Computed values

Formula; Space group; System; Theory; Quadrupole coupling eQVzz/h of ¹¹⁵In [MHz]; Field-gradient asymmetry η; Net spin on the atom (in its Voronoi cell) [electrons]; Net s spin on the atom (in its PAW sphere) [electrons]; Net p spin on the atom (in its PAW sphere) [electrons]; Net d spin on the atom (in its PAW sphere) [electrons]
InGaZnO4; P2/m; Zn_In center, Ga and Zn ordered in rows, charge +1, spin 1, on the In site with 6 O at a mean 2.19 Å, about Cs symmetry, nucleus: In with 6 O at 2.16 to 2.23 Å, 3.86 Å from the atom with the most spin, mean of 2 alike; HSE06; 149; 0.25; -0.002; -0.002; -0.002; 0.001